DFT results

SrMgVF6 (space group P-31c) by r2SCAN+U => rms displacement of F along c at 298 K 0.131 Å, 298 K rms displacement ⟨u_⊥c²⟩^(1/2) of fluorine atoms 0.118 Å
monoclinic Ba₃In₂As₄ (space group #15) by r2SCAN+rVV10 => root mean square displacement (RMSD) of As along the crystallographic a axis at 298 K 0.105 Å, As rms displacement from equilibrium along b, ⟨u_b²⟩^(1/2), at 298 K 0.096 Å, rms displacement of As along c at 298 K 0.119 Å
Ba2ZrMoO6 (space group I4/mmm) by r2SCAN+U => rms displacement of O along c at 298 K 0.086 Å, 298 K rms displacement ⟨u_⊥c²⟩^(1/2) of oxygen atoms 0.088 Å
orthorhombic BaIrIn₄ (space group #51) by DFT (r2SCAN) => root mean square displacement (RMSD) of Ba along the crystallographic a axis at 298 K 0.124 Å, Ba rms displacement from equilibrium along b, ⟨u_b²⟩^(1/2), at 298 K 0.096 Å, rms displacement of Ba along c at 298 K 0.096 Å, root mean square displacement (RMSD) of Ir along the crystallographic a axis at 298 K 0.078 Å, Ir rms displacement from equilibrium along b, ⟨u_b²⟩^(1/2), at 298 K 0.083 Å, rms displacement of Ir along c at 298 K 0.089 Å
monoclinic AlPoBr (space group #14) by r2SCAN+rVV10 => root mean square displacement (RMSD) of Br along the crystallographic a axis at 298 K 0.183 Å, Br rms displacement from equilibrium along b, ⟨u_b²⟩^(1/2), at 298 K 0.164 Å, rms displacement of Br along c at 298 K 0.202 Å
Ba2Zr7O16 (space group R-3) by DFT (r2SCAN) => rms displacement of Ba along c at 298 K 0.065 Å, 298 K rms displacement ⟨u_⊥c²⟩^(1/2) of barium atoms 0.071 Å, rms displacement of Zr along c at 298 K 0.055 Å, 298 K rms displacement ⟨u_⊥c²⟩^(1/2) of zirconium atoms 0.060 Å, rms displacement of O along c at 298 K 0.072 Å, 298 K rms displacement ⟨u_⊥c²⟩^(1/2) of oxygen atoms 0.075 Å
YZnAsO (space group R-3m) by DFT (r2SCAN) => rms displacement of Y along c at 298 K 0.070 Å, 298 K rms displacement ⟨u_⊥c²⟩^(1/2) of yttrium atoms 0.074 Å, rms displacement of Zn along c at 298 K 0.107 Å, 298 K rms displacement ⟨u_⊥c²⟩^(1/2) of zinc atoms 0.094 Å, rms displacement of As along c at 298 K 0.079 Å, 298 K rms displacement ⟨u_⊥c²⟩^(1/2) of arsenic atoms 0.081 Å
monoclinic Ba₂Zn₂P₃ (space group #12) by r2SCAN+rVV10 => root mean square displacement (RMSD) of Ba along the crystallographic a axis at 298 K 0.096 Å, Ba rms displacement from equilibrium along b, ⟨u_b²⟩^(1/2), at 298 K 0.093 Å, rms displacement of Ba along c at 298 K 0.091 Å, root mean square displacement (RMSD) of Zn along the crystallographic a axis at 298 K 0.111 Å, Zn rms displacement from equilibrium along b, ⟨u_b²⟩^(1/2), at 298 K 0.100 Å, rms displacement of Zn along c at 298 K 0.122 Å
tetragonal MgNiPdF₆ (space group #102) by r2SCAN+U => rms displacement of F along c at 298 K 0.090 Å, 298 K rms displacement ⟨u_⊥c²⟩^(1/2) of fluorine atoms 0.111 Å
B19 MoRh (space group Pmma) by DFT (r2SCAN) => root mean square displacement (RMSD) of Mo along the crystallographic a axis at 298 K 0.064 Å, Mo rms displacement from equilibrium along b, ⟨u_b²⟩^(1/2), at 298 K 0.058 Å, rms displacement of Mo along c at 298 K 0.055 Å, root mean square displacement (RMSD) of Rh along the crystallographic a axis at 298 K 0.057 Å, Rh rms displacement from equilibrium along b, ⟨u_b²⟩^(1/2), at 298 K 0.051 Å, rms displacement of Rh along c at 298 K 0.056 Å
orthorhombic SrCuScS₃ (space group #63) by DFT (r2SCAN) => root mean square displacement (RMSD) of Sr along the crystallographic a axis at 298 K 0.082 Å, Sr rms displacement from equilibrium along b, ⟨u_b²⟩^(1/2), at 298 K 0.095 Å, rms displacement of Sr along c at 298 K 0.140 Å, root mean square displacement (RMSD) of Cu along the crystallographic a axis at 298 K 0.107 Å, Cu rms displacement from equilibrium along b, ⟨u_b²⟩^(1/2), at 298 K 0.105 Å, rms displacement of Cu along c at 298 K 0.101 Å
orthorhombic CsTmZnTe₃ (space group #63) by r2SCAN+rVV10 => root mean square displacement (RMSD) of Cs along the crystallographic a axis at 298 K 0.144 Å, Cs rms displacement from equilibrium along b, ⟨u_b²⟩^(1/2), at 298 K 0.141 Å, rms displacement of Cs along c at 298 K 0.180 Å, root mean square displacement (RMSD) of Tm along the crystallographic a axis at 298 K 0.101 Å, Tm rms displacement from equilibrium along b, ⟨u_b²⟩^(1/2), at 298 K 0.130 Å, rms displacement of Tm along c at 298 K 0.104 Å
triclinic AgCN₄H₄ (space group #2) by r2SCAN+rVV10 => root mean square displacement (RMSD) of N along the crystallographic a axis at 298 K 0.138 Å, N rms displacement from equilibrium along b, ⟨u_b²⟩^(1/2), at 298 K 0.169 Å, rms displacement of N along c at 298 K 0.163 Å, root mean square displacement (RMSD) of H along the crystallographic a axis at 298 K 0.192 Å, H rms displacement from equilibrium along b, ⟨u_b²⟩^(1/2), at 298 K 0.210 Å, rms displacement of H along c at 298 K 0.206 Å
monoclinic CaIn₂SnTe₄ (space group #10) by r2SCAN+rVV10 => root mean square displacement (RMSD) of Ca along the crystallographic a axis at 298 K 0.123 Å, Ca rms displacement from equilibrium along b, ⟨u_b²⟩^(1/2), at 298 K 0.116 Å, rms displacement of Ca along c at 298 K 0.122 Å, root mean square displacement (RMSD) of In along the crystallographic a axis at 298 K 0.135 Å, In rms displacement from equilibrium along b, ⟨u_b²⟩^(1/2), at 298 K 0.131 Å, rms displacement of In along c at 298 K 0.135 Å
orthorhombic HgZn₃O₄ (space group #31) by DFT (r2SCAN) => root mean square displacement (RMSD) of Hg along the crystallographic a axis at 298 K 0.121 Å, Hg rms displacement from equilibrium along b, ⟨u_b²⟩^(1/2), at 298 K 0.122 Å, rms displacement of Hg along c at 298 K 0.119 Å, root mean square displacement (RMSD) of Zn along the crystallographic a axis at 298 K 0.095 Å, Zn rms displacement from equilibrium along b, ⟨u_b²⟩^(1/2), at 298 K 0.096 Å, rms displacement of Zn along c at 298 K 0.095 Å
SnNb2O6 (space group R3m) by DFT (r2SCAN) => rms displacement of Sn along c at 298 K 0.078 Å, 298 K rms displacement ⟨u_⊥c²⟩^(1/2) of tin atoms 0.145 Å, rms displacement of Nb along c at 298 K 0.067 Å, 298 K rms displacement ⟨u_⊥c²⟩^(1/2) of niobium atoms 0.074 Å, rms displacement of O along c at 298 K 0.093 Å, 298 K rms displacement ⟨u_⊥c²⟩^(1/2) of oxygen atoms 0.096 Å
monoclinic Ni₂Te₃O₈ (space group #15) by r2SCAN+U => root mean square displacement (RMSD) of O along the crystallographic a axis at 298 K 0.097 Å, O rms displacement from equilibrium along b, ⟨u_b²⟩^(1/2), at 298 K 0.099 Å, rms displacement of O along c at 298 K 0.089 Å
ternesite (Ca₅Si₂O₈(SO₄)) by DFT (r2SCAN) => root mean square displacement (RMSD) of Ca along the crystallographic a axis at 298 K 0.088 Å, Ca rms displacement from equilibrium along b, ⟨u_b²⟩^(1/2), at 298 K 0.085 Å, rms displacement of Ca along c at 298 K 0.090 Å, root mean square displacement (RMSD) of Si along the crystallographic a axis at 298 K 0.071 Å, Si rms displacement from equilibrium along b, ⟨u_b²⟩^(1/2), at 298 K 0.074 Å, rms displacement of Si along c at 298 K 0.069 Å
monoclinic Sr₂(SeO₄)F₂ (space group #15) by DFT (r2SCAN) => root mean square displacement (RMSD) of O along the crystallographic a axis at 298 K 0.124 Å, O rms displacement from equilibrium along b, ⟨u_b²⟩^(1/2), at 298 K 0.122 Å, rms displacement of O along c at 298 K 0.115 Å, root mean square displacement (RMSD) of F along the crystallographic a axis at 298 K 0.120 Å, F rms displacement from equilibrium along b, ⟨u_b²⟩^(1/2), at 298 K 0.111 Å, rms displacement of F along c at 298 K 0.107 Å
monoclinic BaMg₂Ga₂N₄ (space group #8) by DFT (r2SCAN) => root mean square displacement (RMSD) of Ga along the crystallographic a axis at 298 K 0.065 Å, Ga rms displacement from equilibrium along b, ⟨u_b²⟩^(1/2), at 298 K 0.063 Å, rms displacement of Ga along c at 298 K 0.062 Å, root mean square displacement (RMSD) of N along the crystallographic a axis at 298 K 0.073 Å, N rms displacement from equilibrium along b, ⟨u_b²⟩^(1/2), at 298 K 0.068 Å, rms displacement of N along c at 298 K 0.074 Å
orthorhombic BaMgTe₂O₇ (space group #40) by DFT (r2SCAN) => root mean square displacement (RMSD) of Ba along the crystallographic a axis at 298 K 0.088 Å, Ba rms displacement from equilibrium along b, ⟨u_b²⟩^(1/2), at 298 K 0.092 Å, rms displacement of Ba along c at 298 K 0.082 Å, root mean square displacement (RMSD) of Mg along the crystallographic a axis at 298 K 0.072 Å, Mg rms displacement from equilibrium along b, ⟨u_b²⟩^(1/2), at 298 K 0.086 Å, rms displacement of Mg along c at 298 K 0.073 Å
RbCuF3 (space group I4/mcm) by DFT (r2SCAN) => rms displacement of Rb along c at 298 K 0.106 Å, 298 K rms displacement ⟨u_⊥c²⟩^(1/2) of rubidium atoms 0.114 Å, rms displacement of Cu along c at 298 K 0.074 Å, 298 K rms displacement ⟨u_⊥c²⟩^(1/2) of copper atoms 0.100 Å, rms displacement of F along c at 298 K 0.108 Å, 298 K rms displacement ⟨u_⊥c²⟩^(1/2) of fluorine atoms 0.122 Å
tetragonal Gd₂W₂O₇ (space group #88) by r2SCAN+U => rms displacement of Gd along c at 298 K 0.078 Å, 298 K rms displacement ⟨u_⊥c²⟩^(1/2) of gadolinium atoms 0.077 Å, rms displacement of W along c at 298 K 0.052 Å, 298 K rms displacement ⟨u_⊥c²⟩^(1/2) of tungsten atoms 0.053 Å, rms displacement of O along c at 298 K 0.077 Å, 298 K rms displacement ⟨u_⊥c²⟩^(1/2) of oxygen atoms 0.078 Å
6H-perovskite Ba₃MgRu₂O₉ by DFT (r2SCAN) => rms displacement of O along c at 298 K 0.086 Å, 298 K rms displacement ⟨u_⊥c²⟩^(1/2) of oxygen atoms 0.087 Å